[r2SCAN] amorphous InGaZnO4 with a low mass density of 5.53 g cm⁻³, O atom (neighbours Ga at 1.85 Å (which has 4 O), Zn at 1.96 Å (4 O), In at 2.18 Å (5 O), Ga at 2.34 Å (4 O); 2.41 Å from the defect) at an O vacancy holding one H (charge +1; as H on metal; the missing O was bonded to 1 In, 1 Ga and 2 Zn; nearest metals Ga at 1.9 Å, Zn at 2.0 Å, In at 2.3 Å, Zn at 2.6 Å and Ga at 3.5 Å) (remark: not checked against measurements; a learned potential made the glass; without the cell's charged background, about 0.2 eV higher per unit of positive charge; with the core hole its sign may differ): initial-state O 1s core-level binding energy shift relative to the O average in the defect-free film = 0.16 eV, initial-state contribution to the O 1s binding energy shift, referenced to the same atom with no defect present = 0.53 eV